Simulation summary

* SiH₂Cl₂(ads) on clean Re(0001), adsorbed as the whole molecule, 0.95 per square nanometre: r2SCAN+rVV10 (remark: partly dissociated, with a bond stretched by over 18%; at best metastable, as a reacted form is lower in r2SCAN+rVV10) shortest bond from adsorbate Si to surface Re 2.43 Å, shortest bond from adsorbate Cl to surface Re 2.66 Å, shortest bond from adsorbate H to surface Re 1.77 Å, largest change in Si-H bond length on adsorption 0.281 Å, largest change in Si-Cl bond length on adsorption 0.120 Å